Computed values

LDA predicts that O incorporated on the P sublattice (O_P) in Ti4N2PSb in P-6m2 (1 in 4) has a N(E) within ~0.4 eV of EF of 0.573 states/eV per atom.
HSE06 predicts that Cd incorporated on the Al sublattice (Cd_Al) in AlIn4As4Sb in I-4m2 (1 in 5) has a calculated largest energy gap near the Fermi level of 0.481 eV and a calculated energy gap between occupied and unoccupied states of 0.000 eV.
PBEsol predicts that the (010) surface of YAgSnTe3 in P21/m (8.5 Å film) has an ionization energy of 5.0 eV.
r²SCAN+rVV10 predicts that neutral vanadium on the Te site (site 2 of 4) in VMo2WTe8 in Pmm2 (24-atom cell) has an average outward breathing displacement of the defect's nearest neighbours of 0.014 Å and a maximum atomic displacement in the host lattice of 0.055 Å.